When InTaTe4 (space group P2/c) is calculated with MS-B86bl, the computed VBM–CBM gap is 0.00 eV.
When ordered CuIn₀.₅Al₀.₅Te₂ (space group I4̄, no. 82) is calculated with PET-OMat-S+D3(BJ) (machine-learned potential), the E_f is -0.22 eV/atom.
When Au₇Co (space group Fm3̄m, no. 225) is calculated with MACE-MPA-0 (machine-learned potential) (remark: not the ground state; without LO-TO splitting), the highest-frequency Γ mode without LO–TO splitting is 150 cm^-1.
We ran MS0 on ordered Ba₀.₅Sr₀.₅Mg₂Cu₂ (space group Cmmm, no. 65) and found that its V/N is 22.8 Å³ per atom.
When L21 MnPd₂In ((001) in-plane biaxial strain of -1.5%) is calculated with WC, the magnetization M is 1.05 μ_B/atom.
We ran hybrid DFT (HSE06) on potassium yttrium tetrafluoride (space group P4/mmm, no. 123) and found that its computed VBM–CBM gap is 8.68 eV.
When Ca2SeF2 (space group I4/mmm) is calculated with DFT (r2SCAN), the E_f is -3.41 eV/atom.
When Fe₄Al₃ (space group I4/mmm, no. 139) (+1.5% [001] uniaxial strain) is calculated with DFT (r2SCAN), the unit-cell edge length a is 3.013 angstrom, the c lattice constant is 19.71 angstrom, the density is 5.648 g/cm³, the average nearest-neighbor distance ⟨d_NN⟩ is 2.502 angstrom, the distance from iron to the closest atom in its first coordination shell is 2.467 angstrom and the longest center-to-vertex distance in the Fe coordination polyhedron is 3.125 angstrom.
We ran MACE-MPA-0 (machine-learned potential) on Si2Ge3C (space group Imm2) (+0.75% shear strain between [010] and [100]) and found that its frequency of the lowest Γ-point optical mode (negative values denote imaginary frequencies) is 100.8 cm^-1.
We ran DFT (PBEsol) on VFeB₂ (space group Amm2, no. 38) (external pressure of 10 GPa) and found that its magnetization M is 0.40 μ_B/atom.
We ran SevenNet-0 (machine-learned potential) on Hf₃FeRh₂ (space group P4/mmm, no. 123) (remark: doubtful: it relaxed to a cell whose proportions differ from the given one's by over 8%) and found that its V/N is 16.8 Å³ per atom.
We ran DFT (PBEsol) on TiNi₂Si₂ (space group I4/mmm, no. 139) and found that its B_0 is 181 GPa.
We ran DFT (r2SCAN) on CdAl2GeN4 (space group I-42m) (on the lattice of ZnAl2GeN4) and found that its average nearest-neighbor distance ⟨d_NN⟩ is 1.880 angstrom and its avg. NN distance at the Cd site (4 neighbors) is 2.150 angstrom.
We ran r²SCAN+rVV10 on Ru3NiAl4 (space group Pmmm) and found that its electronic density of states near the Fermi level (within about 0.2 eV) is 0.487 states/eV per atom.
When CaRh2GeP (space group I4mm) (on the lattice of BaRh2GeP) is calculated with optB88-vdW, the computed VBM–CBM gap is 0.00 eV.
When Al₃NP₂ (space group C222, no. 21) is calculated with DFT (PBEsol), the θ_D from elastic constants is 606.4 K.
We ran RPA@r²SCAN on CsK3SSe (space group R3m) and found that its energy relative to the composition-weighted average of Cs₄SSe and K₄SSe in their R3̄m forms is 20.31 meV/atom.
We ran DFT (PBEsol) on Zn₃CoN (space group P4/mmm, no. 123) (-2% [001] uniaxial strain) and found that its electronic density of states near the Fermi level (within about 0.2 eV) is 0.385 states/eV per atom, its near-E_F spin polarization is 4.93 %, its largest atomic spin magnetic moment is 0.449 Bohr magnetons, its ΔE vs. the undeformed cell is 4.234 meV/atom and its uniaxial tensile stress (negative in compression) is -5.515 GPa.
We ran HSE06+BSE on barium dioxide (space group Cmcm, no. 63) and found that its ground-state direct-exciton binding energy is 1.810 eV.
We ran SevenNet-l3i5 (machine-learned potential) on MnFeInGa (space group Pmmm, no. 47) (remark: doubtful: it relaxed to a cell whose proportions differ from the given one's by over 8%) and found that its E_f is 0.11 eV/atom.
When niobium(IV) selenide (space group C2/m, no. 12) is calculated with r²SCAN+rVV10, the electronic density of states near the Fermi level (within about 0.4 eV) is 0.532 states/eV per atom.
When MoSeTe (space group R3m, no. 160) ((0001) in-plane biaxial strain of -3%) is calculated with r²SCAN+rVV10, the V/N is 22.1 Å³ per atom.
We ran MS2 on SrLaPSe (space group R3m) (-0.8% biaxial strain in the (0001) plane) and found that its V/N is 29.0 Å³ per atom.
When V₄Ni (space group C2/m, no. 12) ((001) in-plane biaxial strain of +1.5%) is calculated with DFT (r2SCAN), the electronic density of states near the Fermi level (within about 0.2 eV) is 0.988 states/eV per atom, the ΔE vs. the undeformed cell is 4.881 meV/atom and the mean biaxial stress (tension positive) is 4.445 GPa.